r²SCAN predicts that monoclinic InAu<sub>6</sub>Y<sub>2</sub> [No. 12] has a bulk resistivity times mean free path along the axis where the product is largest of 29.7 ×10⁻¹⁶ Ω m².